{"compound": "In-Ga-Zn oxide (amorphous, 4:1:1 metal atomic ratio)", "system": "O atom (bonded to 3 In and 1 Zn; 2.44 Å from the defect) at an O vacancy (charge +2; the missing O was bonded to 3 In and 1 Zn; nearest metals In at 2.4 Å, In at 2.6 Å, Zn at 2.6 Å, In at 2.7 Å and In at 3.3 Å)", "method": "r2SCAN meta-GGA", "remark": "not checked against measurements; a learned potential made the glass; without the cell's charged background, about 0.2 eV higher per unit of positive charge; with the core hole its sign may differ", "initial-state O 1s core-level binding energy shift relative to the O average in the defect-free film [eV]": 0.53, "defect-induced initial-state shift in the O 1s binding energy of the same atom [eV]": 0.48}
{"compound": "amorphous gallium zinc oxide with an atomic Ga:Zn ratio of 2:1", "system": "O atom (bonded to 2 Ga and 2 Zn; 2.88 Å from the defect) at an O vacancy holding one H (charge +1; as H on metal; the missing O was bonded to 2 Ga and 1 Zn; nearest metals Ga at 1.8 Å, Zn at 2.0 Å, Ga at 2.5 Å, Zn at 3.1 Å and Ga at 3.3 Å)", "method": "r2SCAN meta-GGA", "remark": "not checked against measurements; a learned potential made the glass; without the cell's charged background, about 0.2 eV higher per unit of positive charge; with the core hole its sign may differ", "initial-state O 1s core-level binding energy shift relative to the O average in the defect-free film [eV]": 0.59, "defect-induced initial-state shift in the O 1s binding energy of the same atom [eV]": 0.27}
{"compound": "In-Ga-Zn oxide (amorphous, 4:2:3 metal atomic ratio)", "system": "O atom (bonded to 2 Ga and 1 Zn; to 2 Ga and 2 Zn without the defect; 3.10 Å from the defect) at an O vacancy (charge 0; the missing O was bonded to 1 In, 1 Ga and 2 Zn; nearest metals Ga at 1.7 Å, Zn at 1.9 Å, Zn at 2.0 Å, In at 2.9 Å and Ga at 3.2 Å)", "method": "r2SCAN meta-GGA", "remark": "not checked against measurements; a learned potential made the glass; with the core hole its sign may differ", "initial-state O 1s core-level binding energy shift relative to the O average in the defect-free film [eV]": 0.68, "defect-induced initial-state shift in the O 1s binding energy of the same atom [eV]": -0.11}
{"compound": "amorphous In2O3", "system": "O atom (neighbours In at 2.03 Å (which has 4 O), In at 2.09 Å (5 O), In at 2.17 Å (5 O); 3.52 Å from the defect) at interstitial H (charge -1; as H on metal; nearest metals In at 1.8 Å, In at 2.0 Å, In at 3.1 Å, In at 3.4 Å and In at 3.4 Å)", "method": "r2SCAN meta-GGA", "remark": "not checked against measurements; a learned potential made the glass; usually not the lowest form at this charge; includes a lasting rearrangement of the glass; without the cell's charged background, about 0.2 eV higher per unit of positive charge; with the core hole its sign may differ", "initial-state O 1s core-level binding energy shift relative to the O average in the defect-free film [eV]": -0.28, "defect-induced initial-state shift in the O 1s binding energy of the same atom [eV]": -0.29}
{"compound": "reduced-density amorphous InGaZnO₄ (ρ = 5.53 g cm⁻³)", "system": "O atom (bonded to 1 In and 2 Ga; 2.73 Å from the defect) at an O vacancy holding two H (charge 0; as two H on metals; the missing O was bonded to 2 In and 2 Zn; nearest metals In at 2.0 Å, Zn at 2.2 Å, In at 2.3 Å, Zn at 2.5 Å and Zn at 3.5 Å)", "method": "r2SCAN meta-GGA", "remark": "not checked against measurements; a learned potential made the glass; with the core hole its sign may differ", "initial-state O 1s core-level binding energy shift relative to the O average in the defect-free film [eV]": 0.30, "defect-induced initial-state shift in the O 1s binding energy of the same atom [eV]": -0.22}
{"compound": "amorphous In-Ga-Zn oxide (In:Ga:Zn = 3:1:2)", "system": "O atom (bonded to 3 In and 1 Zn; 3.23 Å from the defect) at an O vacancy holding one H (charge -1; as H on metal; the missing O was bonded to 3 In; nearest metals In at 1.5 Å, In at 2.2 Å, Ga at 2.5 Å, In at 2.7 Å and In at 3.5 Å)", "method": "r2SCAN meta-GGA", "remark": "not checked against measurements; a learned potential made the glass; it may ionize in a larger cell; metals trap two of the electrons, and in HSE06 such forms are almost never as stable as charge +1; includes a lasting rearrangement of the glass; without the cell's charged background, about 0.2 eV higher per unit of positive charge; with the core hole its sign may differ", "initial-state O 1s core-level binding energy shift relative to the O average in the defect-free film [eV]": 0.09, "defect-induced initial-state shift in the O 1s binding energy of the same atom [eV]": 0.32}
{"compound": "In-Ga-Zn oxide (amorphous, 1:2:1 metal atomic ratio)", "system": "O atom (bonded to 2 In and 1 Ga; 2.76 Å from the defect) at an O vacancy holding two H (charge 0; as two H on metals; the missing O was bonded to 3 In; nearest metals In at 2.1 Å, In at 2.1 Å, In at 2.1 Å, Ga at 3.2 Å and Zn at 3.7 Å)", "method": "r2SCAN meta-GGA", "remark": "not checked against measurements; a learned potential made the glass; with the core hole its sign may differ", "initial-state O 1s core-level binding energy shift relative to the O average in the defect-free film [eV]": -0.39, "defect-induced initial-state shift in the O 1s binding energy of the same atom [eV]": 0.17}
{"compound": "In-Ga-Zn oxide (amorphous, 5:1:3 metal atomic ratio)", "system": "O atom (neighbours Zn at 1.98 Å (which has 5 O), Zn at 2.06 Å (4 O), In at 2.13 Å (5 O), In at 2.17 Å (6 O)), melt-quench model no. 1, without defects", "method": "r2SCAN meta-GGA", "remark": "not checked against measurements; a learned potential made the glass", "initial-state O 1s core-level binding energy shift relative to the O average in the defect-free film [eV]": 0.39}